Calculated properties

- Al–F scission in adsorbed Al(N(CH₃)₂)2F yielding surface-bound Al(N(CH₃)₂)2 and F fragments on Al/Ir-terminated IrAl(110): harmonic transition-state theory on optB88-vdW//rev-vdW-DF2 (remark: the same calculation in rev-vdW-DF2 missed its lab check on barriers) log10 kf(200 °C) in s⁻¹ 2.0, log10 kf(300 °C) in s⁻¹ 4.0, log10 kf(400 °C) in s⁻¹ 5.5, log10(k_rev/s⁻¹) at 300 °C, per site at unit coverages 10.7, log₁₀ of the surface reaction probability per collision from the gas phase at 300 °C 0.0
- the reaction MoO2I2* + Al* → MoO2I* + AlI* on Mo(321) precovered with 5.4 Al per nm², 1.11 nm² cell: harmonic transition-state theory on r²SCAN+rVV10//rev-vdW-DF2 (remark: the same calculation in rev-vdW-DF2 missed its lab check on clean surfaces' barriers; it may split as it lands; may be too fast, as any rise to the separated fragments isn't counted) log10 of the forward reaction rate per site in s⁻¹ at unit coverages and 200 °C 11.1, log10 of the forward reaction rate per site in s⁻¹ at unit coverages and 300 °C 11.3, log10 of the forward reaction rate per site in s⁻¹ at unit coverages and 400 °C 11.5
- reaction SiN(CH3)2* → N(CH3)2* + Si* on Ru/Si-terminated CsCl-type RuSi(110): harmonic transition-state theory on rev-vdW-DF2 (remark: this method missed its lab check on barriers) log10 kf(200 °C) in s⁻¹ -0.7, log10 kf(300 °C) in s⁻¹ 1.5, log10 kf(400 °C) in s⁻¹ 3.1, log10(k_rev/s⁻¹) at 300 °C, per site at unit coverages 11.5
- the reaction CH2* → CH* + H* on Si-terminated CoSi2(111): harmonic transition-state theory on rev-vdW-DF2 (remark: this method missed its lab check on barriers) log10 kf(200 °C) in s⁻¹ -3.5, log10 kf(300 °C) in s⁻¹ -0.6, log10 kf(400 °C) in s⁻¹ 1.4, log10(k_rev/s⁻¹) at 300 °C, per site at unit coverages 5.5
- cyclo[CH(SiH₂)CHCHCHCH]* → Cp(ads) + SiH₂* on the Si-terminated (110) surface of Mo₃Si: harmonic transition-state theory on rev-vdW-DF2 (remark: this method missed its lab check on barriers) log10 kf(200 °C) in s⁻¹ 10.7, log10 kf(300 °C) in s⁻¹ 11.2, log10 kf(400 °C) in s⁻¹ 11.6, log10(k_rev/s⁻¹) at 300 °C, per site at unit coverages 9.9
- elementary step cyclo[C(CH₂CH₂)CH(O)CHCHCHCH]* → cyclo[C(CHCH₂)CH(O)CHCHCHCH]* + H* on the Ru(10-15) surface: harmonic transition-state theory on r²SCAN+rVV10//rev-vdW-DF2 (remark: the same calculation in rev-vdW-DF2 missed its lab check on barriers) log10 kf(200 °C) in s⁻¹ 11.1, log10 kf(300 °C) in s⁻¹ 11.4, log10 kf(400 °C) in s⁻¹ 11.7, log10(k_rev/s⁻¹) at 300 °C, per site at unit coverages 4.2
- splitting of surface-bound NH into hydrogen and nitrogen adatoms on the (111) face of rhodium precovered with 13.9 fluorine atoms per square nanometer, in-plane cell area 1.01 nm²: harmonic transition-state theory on optB88-vdW//rev-vdW-DF2 (remark: the same calculation in rev-vdW-DF2 missed its lab check on clean surfaces' barriers) log10 kf(200 °C) in s⁻¹ -6.9, log10 kf(300 °C) in s⁻¹ -3.3, log10 kf(400 °C) in s⁻¹ -0.8
- Al(CH₃)₃* + TaI₅* -> Al(CH₃)₃I* + TaI₄* on Al-terminated Al₃Ta (110): harmonic transition-state theory on RPBE//rev-vdW-DF2 (remark: only an estimate, as no saddle converged; further bonds break past the saddle) log10 of the forward reaction rate per site in s⁻¹ at unit coverages and 200 °C 3.4, log10 of the forward reaction rate per site in s⁻¹ at unit coverages and 300 °C 4.9, log10 of the forward reaction rate per site in s⁻¹ at unit coverages and 400 °C 6.0, log10(k_rev/s⁻¹) at 300 °C, per site at unit coverages -6.0
- Ir(CH₂CHCH₂)₃* dissociation to Ir(CH₂CHCH₂)₂(CH₂CHCH)* + H* at the (211) surface of iridium: harmonic transition-state theory on r²SCAN+rVV10//rev-vdW-DF2 (remark: the same calculation in rev-vdW-DF2 missed its lab check on barriers) log10 kf(200 °C) in s⁻¹ 12.3, log10 kf(300 °C) in s⁻¹ 12.5, log10 kf(400 °C) in s⁻¹ 12.6, log10(k_rev/s⁻¹) at 300 °C, per site at unit coverages 4.2, log₁₀ of the surface reaction probability per collision from the gas phase at 300 °C 0.0
- step in which adsorbed CH₃CH₂OH and adsorbed Br react to give adsorbed CH₃CH₂O and adsorbed HBr on W(110): harmonic transition-state theory on optB88-vdW//rev-vdW-DF2 (remark: the same calculation in rev-vdW-DF2 missed its lab check on barriers) log10 of the forward reaction rate per site in s⁻¹ at unit coverages and 200 °C 1.3, log10 of the forward reaction rate per site in s⁻¹ at unit coverages and 300 °C 3.4, log10 of the forward reaction rate per site in s⁻¹ at unit coverages and 400 °C 4.9, log10(k_rev/s⁻¹) at 300 °C, per site at unit coverages 10.3
- C₂H₅(ads) → CH₃CH(ads) + H(ads) on Si-terminated tetragonal WSi₂(112): harmonic transition-state theory on r²SCAN+rVV10//rev-vdW-DF2 (remark: the same calculation in rev-vdW-DF2 missed its lab check on barriers; the barrier may be too low, as DFT didn't follow the whole path) log10 kf(200 °C) in s⁻¹ -2.6, log10 kf(300 °C) in s⁻¹ 0.0, log10 kf(400 °C) in s⁻¹ 1.9
- *TiF₃ → *TiF₂ + *F on C54-TiSi₂(111) (Si-terminated): harmonic transition-state theory on optB88-vdW//rev-vdW-DF2 (remark: the same calculation in rev-vdW-DF2 missed its lab check on barriers; the saddle has no imaginary mode on a rigid slab) log10 kf(200 °C) in s⁻¹ 5.8, log10 kf(300 °C) in s⁻¹ 7.0, log10 kf(400 °C) in s⁻¹ 7.8, log10(k_rev/s⁻¹) at 300 °C, per site at unit coverages 10.0
- the reaction Si3H8* + I* → SiH3SiH2SiH2* + HI* on Si-terminated ZrSi2(021) (axes c < a < b): harmonic transition-state theory on RPBE//rev-vdW-DF2 (remark: a pose with a barely broken bond is lower; the barrier may be too low, as DFT didn't follow the whole path) log10 of the forward reaction rate per site in s⁻¹ at unit coverages and 200 °C -3.4, log10 of the forward reaction rate per site in s⁻¹ at unit coverages and 300 °C -0.6, log10 of the forward reaction rate per site in s⁻¹ at unit coverages and 400 °C 1.4
- CH₃CH₂C* dissociation to CH₃CHC* + H* on the NiSi(111) surface exposing both Ni and Si: harmonic transition-state theory on optB88-vdW//rev-vdW-DF2 (remark: the same calculation in rev-vdW-DF2 missed its lab check on barriers) log10 kf(200 °C) in s⁻¹ 5.9, log10 kf(300 °C) in s⁻¹ 7.1, log10 kf(400 °C) in s⁻¹ 7.9, log10(k_rev/s⁻¹) at 300 °C, per site at unit coverages 4.5
- reaction Al(iPr-amd)* → Al* + iPr-amd* on Al/Ni-terminated NiAl(110), iPr-amd: N,N'-diisopropylacetamidinate: harmonic transition-state theory on optB88-vdW//rev-vdW-DF2 (remark: the same calculation in rev-vdW-DF2 missed its lab check on barriers) log10 kf(200 °C) in s⁻¹ -10.1, log10 kf(300 °C) in s⁻¹ -6.4, log10 kf(400 °C) in s⁻¹ -3.7, log10(k_rev/s⁻¹) at 300 °C, per site at unit coverages 5.7
- reaction AlCpCl2* → AlCpCl* + Cl* on Al-terminated RuAl(100): harmonic transition-state theory on r²SCAN+rVV10//rev-vdW-DF2 (remark: the same calculation in rev-vdW-DF2 missed its lab check on barriers) log10 kf(200 °C) in s⁻¹ 7.4, log10 kf(300 °C) in s⁻¹ 8.4, log10 kf(400 °C) in s⁻¹ 9.0, log10(k_rev/s⁻¹) at 300 °C, per site at unit coverages 12.4, log₁₀ of the surface reaction probability per collision from the gas phase at 300 °C 0.0
- surface reaction NH₃(ads) + O(ads) → NH₂(ads) + OH(ads) on Al/Sc-terminated Al₃Sc(111): harmonic transition-state theory on rev-vdW-DF2 (remark: this method missed its lab check on barriers) log10 of the forward reaction rate per site in s⁻¹ at unit coverages and 200 °C 0.3, log10 of the forward reaction rate per site in s⁻¹ at unit coverages and 300 °C 2.3, log10 of the forward reaction rate per site in s⁻¹ at unit coverages and 400 °C 3.7, log10(k_rev/s⁻¹) at 300 °C, per site at unit coverages 8.8
- the reaction Ta(HCl)(NH)Cl* → Ta(NH)Cl* + HCl* on N-terminated ε-TaN(10-11): harmonic transition-state theory on r²SCAN+rVV10//rev-vdW-DF2 (remark: the same calculation in rev-vdW-DF2 missed its lab check on barriers; only an estimate, as no saddle converged; a reactant or product has no intact minimum) log10 kf(200 °C) in s⁻¹ 8.3, log10 kf(300 °C) in s⁻¹ 9.1, log10 kf(400 °C) in s⁻¹ 9.7
- reaction H2* + Cl* → HCl* + H* on Mo/Si-terminated tetragonal MoSi2(110): harmonic transition-state theory on rev-vdW-DF2 (remark: this method missed its lab check on barriers) log10 of the forward reaction rate per site in s⁻¹ at unit coverages and 200 °C -1.4, log10 of the forward reaction rate per site in s⁻¹ at unit coverages and 300 °C 1.0, log10 of the forward reaction rate per site in s⁻¹ at unit coverages and 400 °C 2.6, log10(k_rev/s⁻¹) at 300 °C, per site at unit coverages 11.6
- the reaction CH3C(CH2)NH2* → CH2C(CH2)NH2* + H* on Si-terminated NiSi2(111): harmonic transition-state theory on RPBE//rev-vdW-DF2 log10 kf(200 °C) in s⁻¹ 7.0, log10 kf(300 °C) in s⁻¹ 7.9, log10 kf(400 °C) in s⁻¹ 8.6, log10(k_rev/s⁻¹) at 300 °C, per site at unit coverages 7.5, log₁₀ of the surface reaction probability per collision from the gas phase at 300 °C -6.7
- the reaction SiBrCH3* → SiCH3* + Br* on Si-terminated TiSi(210) (axes b < c < a): harmonic transition-state theory on r²SCAN+rVV10//rev-vdW-DF2 (remark: the same calculation in rev-vdW-DF2 missed its lab check on barriers) log10 kf(200 °C) in s⁻¹ 9.9, log10 kf(300 °C) in s⁻¹ 10.3, log10 kf(400 °C) in s⁻¹ 10.6, log10(k_rev/s⁻¹) at 300 °C, per site at unit coverages 12.1
- step in which adsorbed H₂O and adsorbed I react to give adsorbed HI and adsorbed OH on Ni(111): harmonic transition-state theory on rev-vdW-DF2 (remark: this method missed its lab check on barriers) log10 of the forward reaction rate per site in s⁻¹ at unit coverages and 200 °C -6.1, log10 of the forward reaction rate per site in s⁻¹ at unit coverages and 300 °C -3.0, log10 of the forward reaction rate per site in s⁻¹ at unit coverages and 400 °C -0.8, log10(k_rev/s⁻¹) at 300 °C, per site at unit coverages 10.2
- reaction Al(C2H5)(Cp)* → Al(C2H5)* + (Cp)* on Al-terminated γ-TiAl(110): harmonic transition-state theory on r²SCAN+rVV10//rev-vdW-DF2 (remark: the same calculation in rev-vdW-DF2 missed its lab check on barriers; no saddle was found on the path; the slab's lower magnetic state isn't used) log10 kf(200 °C) in s⁻¹ 11.7, log10 kf(300 °C) in s⁻¹ 12.1, log10 kf(400 °C) in s⁻¹ 12.4, log10(k_rev/s⁻¹) at 300 °C, per site at unit coverages 9.5
- RhI₂(ads) → RhI(ads) + I(ads) on Si-terminated RhSi(011) (MnP type, axes b < a < c): harmonic transition-state theory on r²SCAN+rVV10//rev-vdW-DF2 (remark: the same calculation in rev-vdW-DF2 missed its lab check on barriers) log10 kf(200 °C) in s⁻¹ 8.2, log10 kf(300 °C) in s⁻¹ 9.0, log10 kf(400 °C) in s⁻¹ 9.5, log10(k_rev/s⁻¹) at 300 °C, per site at unit coverages 11.8
- reaction Al(CH3CH(CH2)CH3)I2* → AlI2* + CH3CH(CH2)CH3* on Al-terminated θ-CuAl2(001): harmonic transition-state theory on RPBE//rev-vdW-DF2 log10 kf(200 °C) in s⁻¹ 1.9, log10 kf(300 °C) in s⁻¹ 3.7, log10 kf(400 °C) in s⁻¹ 5.0, log10(k_rev/s⁻¹) at 300 °C, per site at unit coverages 4.2, log₁₀ of the surface reaction probability per collision from the gas phase at 300 °C -6.6
- reaction Ti(CH3CH(CH3)O)3(NH)* → Ti(CH3CH(CH3)O)3N* + H* on N/Ti-terminated TiN(100): harmonic transition-state theory on RPBE//rev-vdW-DF2 log10 kf(200 °C) in s⁻¹ -1.7, log10 kf(300 °C) in s⁻¹ 0.8, log10 kf(400 °C) in s⁻¹ 2.6, log10(k_rev/s⁻¹) at 300 °C, per site at unit coverages 6.9